Computed values

Al4Co5Mn [P4/mmm] (at 5 GPa) was studied in PBEsol, where its density of states N(E) averaged over approximately E_F ± 0.2 eV equals 0.503 states/eV per atom, its spin polarization around the Fermi energy equals 52.15 % and its maximum atom-resolved spin moment equals 2.613 Bohr magnetons.
GaAlIn2Se6 [P1] (+2.25% uniaxial strain along [001], other dimensions held) was studied in r2SCAN, where its strain energy equals 2.687 meV/atom and its applied uniaxial stress (σ > 0 for tension) equals 1.456 GPa.